DFT results

[RPBE on r²SCAN geometries] Ta2C (P-3m1, #164), molybdenum impurity atoms dissolved, rich conditions defined by equilibrium with the elemental solids or by vacancy formation energies falling to zero, other intermetallic or compound phases disregarded (remark: not checked against measurements): equilibrium activation energy of diffusion as an interstitial, from its most stable site (Ta-rich) = 9.11 eV, equilibrium activation energy of diffusion as an interstitial, from its most stable site (C-rich) = 10.10 eV
[LAK on r²SCAN geometries] amorphous In2O3, O atom (bonded to 4 In at 2.09 to 2.31 Å) (the higher in coupling of 2 such), defect-free quenched configuration #3 (remark: such values missed their lab check; a learned potential made the glass): quadrupole coupling C_Q of ¹⁷O = 2.85 MHz
[rev-vdW-DF2] O_ad on free-standing ML 2H-MoS2 (remark: not checked against measurements): formation energy when neutral (from O2 gas) = -0.57 eV
[TASK on r²SCAN geometries] GaAs (F-43m) with N on 3.12% of the As sites (6.9×10²⁰ cm⁻³), periodic array of neutral dopants, at the undoped r2SCAN lattice, no spin-orbit coupling (remark: not checked against measurements): dopant scattering potential for electrons (rms matrix element times cell volume, between states 0.96 Å⁻¹ apart and 0.42 eV from the band edge) = 310 eV Å³
[ωB97M-V//ωB97X-D3(BJ)] gas-phase dissociation VCp2⁺ → VCp⁺ + Cp (remark: not checked against measurements): dissociation energy at 0 K = 3.96 eV
[LAK on r²SCAN geometries] amorphous InGaZnO4 of low density (5.53 g/cm³), Ga atom (bonded to 4 O and 1 H; to 4 O without the defect; 1.80 Å from the defect) at interstitial H (charge -1; as H on metal; nearest metals Zn at 1.7 Å, Ga at 1.8 Å, Zn at 2.2 Å, Ga at 2.9 Å and Ga at 3.1 Å) (remark: such values missed their lab check; a learned potential made the glass; usually not the lowest form at this charge): quadrupole coupling C_Q of ⁷¹Ga = -10.2 MHz
[HISS] O vacancy near the amorphous SiO2/amorphous InGaZnO4 interface (model 2), 5.4 Å into the amorphous SiO2 from interface 1, total charge +1, reaction: Si-H-Si → Si-Si + H on a nearby anion (remark: one path at one site in one model; the products have a lower arrangement; not checked against measurements): reverse barrier = 1.88 eV, reaction energy (final less initial state) = 0.48 eV
[HSE06] fluorine-decorated oxygen vacancy close to the a-Al2O3/bixbyite-In2O3(001) interface, within non-crystalline Al2O3, 1.9 Å from interface no. 1 (remark: one site in one model; shallow levels aren't counted): stable charge across the gap of bixbyite In2O3 = 1 e
[optB88-vdW//rev-vdW-DF2] c-[C(CHCH2)CH(O)CHCHCHCH]* + O* → c-[C(CHCH)CH(O)CHCHCHCH]* + OH* on Ru(10-15) (remark: not checked against measurements): reaction energy (each species adsorbed separately) = 0.54 eV
[r2SCAN] beta-Si3N4, Sr-on-Si substitution (Sr_Si) (remark: this charge state isn't settled): Bader charge of the Sr atom (defect charge +4) = 1.52 e, Bader charge of the Sr atom (defect charge +3) = 1.51 e, Bader charge of the Sr atom (defect charge -2) = 1.48 e
[binary-encounter-Bethe (BEB) theory on Hartree-Fock orbitals with an ωB97M-V threshold] gaseous ScCl2(SH), name: dichloro(sulfanyl)scandium (remark: not checked against measurements; Hartree-Fock's electronic state may differ from DFT's): total electron-impact ionization cross section at 100 eV = 12.5 Å², total electron-impact ionization cross section at 200 eV = 9.64 Å², total electron-impact ionization cross section at 500 eV = 5.53 Å², total electron-impact ionization cross section at 1000 eV = 3.32 Å²
[rev-vdW-DF2] gaseous Rh(C6H8)(C5H4Me) (C6H8 has SMILES C1=CCCC=C1), from the crystal with space group P21/c, 4 formula units per primitive cell, hypothetical packing copied from the Ir analogue: dipole moment = 0.47 D, mean Rh-C bond length = 2.186 Å
[r²SCAN+rVV10] vacuum-separated ZrO2 (100) slab containing 6 cation planes and constructed from the non-centrosymmetric orthorhombic structure (space group Pca2_1), polar axis c, 1×2 cell, bare, doped with 1 Ti for Zr per 51 Å² cell, dopants in the outermost cation layer (remark: not checked against measurements): mean effective coordination number of Ti = 4.3, mean bond length of Ti = 1.874 Å, mean Bader charge of Ti = 2.25 e, mean change in the bond vectors far from the dopants = 0.02 Å
[scalar-relativistic CCSD(T)] pair of neutral Be and Nb atoms in vacuum, collision: head-on, energy: CM frame, electronic state: lowest found (remark: not checked against measurements): distance of closest approach (at 1 eV) = 1.762 Å, distance of closest approach (at 3 eV) = 1.559 Å, distance of closest approach (at 10 eV) = 1.268 Å, distance of closest approach (at 30 eV) = 1.019 Å, distance of closest approach (at 100 eV) = 0.766 Å, distance of closest approach (at 300 eV) = 0.544 Å
[harmonic transition-state theory on optB88-vdW//rev-vdW-DF2] reaction MoCp2* → Mo(Cp)* + (Cp)* on Mo(321) (remark: the same calculation in rev-vdW-DF2 missed its lab check on barriers; the barrier may be too low, as DFT didn't follow the whole path): log10 of the forward rate constant in s⁻¹ (200 °C) = 10.3, log10 of the forward rate constant in s⁻¹ (300 °C) = 10.8, log10 of the forward rate constant in s⁻¹ (400 °C) = 11.1, log10 of the backward rate constant in s⁻¹ (300 °C, per site at unit coverages) = 6.0
[rev-vdW-DF2//r²SCAN+rVV10] a-TiO2 with an OH site density of 4.1 sites/nm², reaction Mo(NtBu)2(NMe2)2 → Mo(NtBu)2(NMe2)* + NMe2* (Mo(NtBu)2(NMe2)2 = bis(tert-butylimido)bis(dimethylamido)molybdenum), 1.46 nm² supercell (remark: not checked against measurements; one patch of a glass that a learned potential made): reaction energy (from the separated reactants to the adsorbed products) = -1.15 eV
[scalar-relativistic ωB97M-V] pair of neutral Ni and W atoms in vacuum, collision treated classically, repulsive wall only, lowest state found, as a function of relative translational energy (remark: not checked against measurements): momentum-transfer cross section (at 100 eV) = 3.99 Å², momentum-transfer cross section (at 300 eV) = 2.64 Å², momentum-transfer cross section (at 1000 eV) = 1.56 Å², momentum-transfer cross section (at 3000 eV) = 0.881 Å²
[PBEsol] wurtzite Ga0.75Sc0.25N with Gd on 8.33% of the cation sites, stress-free, one quasi-random Ga32Sc12Gd4N48 cell, single domain (remark: the same calculation in r2SCAN+rVV10 missed its lab check): piezoelectric constant d33 = 15.1 pm/V, piezoelectric constant d31 = -5.8 pm/V, piezoelectric constant d15 = -4.2 pm/V, piezoelectric constant d33,f of a clamped film (along c) = 8.80 pm/V
[r²SCAN on HSE06 geometries] alpha-Al2O3 (R-3c, #167), H-Mg pair (H_i–Mg_Al), charge +1, spin 1/2, about C1 symmetry, nucleus: O with 3 Al at 1.88 to 1.99 Å, with the most spin (remark: this charge is never the stable one; in a test radical the isotropic part was over 25% off the all-electron value): isotropic ¹⁷O hyperfine coupling a = -91.9 MHz, axial ¹⁷O hyperfine coupling b (A∥ = a + 2b) = -109 MHz
[r²SCAN on r²SCAN+rVV10 geometries] bare (010) surface of NiSi (space group Pnma, b < a and b < c), N atom (bonded to 3 F, and to Ni of the surface) of intact adsorbed NF3, coverage = 0.89/nm2 (remark: the thin slab distorts; the surface is metastable, as it has a lower form; at best metastable, as a reacted form is lower): Bader charge of N (ground state) = 0.77 e, Bader charge of N (with the core hole, counting its charge) = 0.34 e, adsorbate's gain of Bader electrons with the core hole (which overstates the charge transfer) = 1.02
[rev-vdW-DF2//r²SCAN+rVV10] amorphous Ta2O5 with 4.7 OH per nm², reaction [C6H6N]* + MoO2Cl2 → Cl* + [C6H6N]MoO2Cl at a full inhibitor layer of aniline (bound by aniline + OH* → C6H6N* + H2O; 3.9 per nm²), less one molecule per cell,, 1.27 nm² cell (remark: not checked against measurements; in the adsorbed product the ligand only bridges to the surface; one patch of a glass that a learned potential made; the slab has a lower form): reaction energy (from the separated reactants to the adsorbed products) = -0.35 eV
[ωB97M-V/C-PCM//B3LYP-D4] aqueous reaction C2H10O3Si3 (SMILES C[Si]1(C)O[SiH2]O[SiH2]O1) + HF → SiF(CH3)2(OSiH2OSiH2OH), solutes in molecular (undissociated) form, 1 M in pure water, implicit solvation only (remark: checked against only a few measurements): Gibbs energy of reaction at 25 °C = -19.7 kJ/mol
[HSE06 (relaxed in HSE06)] interstitial O in amorphous In-Ga-Zn oxide (In:Ga:Zn = 1:1:4), at a site where it rests at charge 0 as a peroxide ion, with O bonded to Zn at 1.94 Å, Zn at 1.94 Å, In at 2.54 Å, and O bonded to In at 2.12 Å, Zn at 2.21 Å (remark: a learned potential made the glass; not checked against measurements, and a related check on crystals missed; the RPA puts such levels lower in energy; one site in one model): transition level below conduction band (0/-2) = 1.00 eV
[CCSD(T)//PBE0-D3(BJ)] gas-phase reaction Bi(OiPr)3 → Bi(OH)(OiPr)2 + propene (remark: not checked against measurements): activation enthalpy at 298 K (one step) = 248.0 kJ/mol
[RPBE on r²SCAN geometries] TiC (Fm-3m, #225), Ru diffusing by the vacancy mechanism, substitutional on the C site, paired with V_C (remark: not checked against measurements; activation energies built on it missed their lab check): migration barrier (in all three dimensions) = 2.30 eV, top of the highest hop in which the guest moves (above the lowest guest-vacancy pair) = 2.30 eV
[r2SCAN] Ir (Fm-3m, #225), relaxed [100] tensile loading at a fixed hydrostatic pressure of 8 GPa, with the pressurized crystal as the stress and strain reference (remark: not checked against measurements; in r2SCAN an instability sets in before the peak): ideal tensile strength (first peak of the true stress) = 57.2 GPa, engineering tensile strain at the peak stress = 25 %
[LDA] perovskite CaTiO3 with 4 La for Ca and 4 Al for Ti in 8 formula units, one quasi-random cell, stress-free, space group P1, pseudocubic axes a ≤ b ≤ c (remark: the same calculation in PBEsol on the r2SCAN+rVV10 structure missed its lab check): optical permittivity along a = 5.26, optical permittivity along b = 5.25, optical permittivity along c = 5.32
[r²SCAN+rVV10] metal-ferroelectric-metal stack of (001)-oriented P4mm KNbO3 and Ir(001) electrodes at zero bias, 17 cation planes thick, ending in NbO2, fcc Ir strained to fit the film, abrupt single-domain model, planes counted from the interface that the polarization points away from (remark: not checked against measurements): out-of-plane polar cation-anion offset in cation plane 1 = -0.01 Å, out-of-plane polar cation-anion offset in cation plane 2 = 0.11 Å, out-of-plane polar cation-anion offset in cation plane 3 = 0.10 Å, out-of-plane polar cation-anion offset in cation plane 4 = 0.07 Å, out-of-plane polar cation-anion offset in cation plane 5 = 0.11 Å, out-of-plane polar cation-anion offset in cation plane 6 = 0.06 Å
[PBEsol] antipolar Pbca ZrO2 co-doped with 6.25% Gd and 3.12% Si on the cation sublattice and charge-compensated by 1.56% vacancies on the O sublattice, zero stress, one Zr29Gd2SiO63 special quasirandom structure (SQS) (remark: not checked against measurements): energy relative to the polar Pca21 phase = -1.9 meV per formula unit
[HSE06] α-quartz SiO2 (P3221), interstitial Si, net spin 0 μB at charge +4 and 1 μB at charge +3, in a metastable form at charge +4 (remark: one charge is never the lowest (negative U); an unsure charge correction; such values missed their lab check): relaxation energy (charge +4, from the geometry of charge +3) = 3.04 eV, relaxation energy (charge +3, from the geometry of charge +4) = 2.60 eV
[ωB97M-V//ωB97X-D3(BJ)] gas-phase dissociation SnH2(iPr)⁻ → SnH2⁻ + iPr (remark: not checked against measurements): dissociation energy at 0 K = 2.03 eV
[LAK on r²SCAN geometries] amorphous In-Ga oxide (In:Ga = 3:1), In atom (bonded to 6 O; 2.88 Å from the defect) at an O vacancy holding two H (charge 0; as two H on metals; the missing O was bonded to 2 In and 2 Ga; nearest metals Ga at 2.1 Å, In at 2.1 Å, Ga at 2.2 Å, In at 2.5 Å and Ga at 3.3 Å) (remark: such values missed their lab check, which had only other elements; a learned potential made the glass; the sign means little, as η is near 1): quadrupole coupling C_Q of ¹¹⁵In = -151 MHz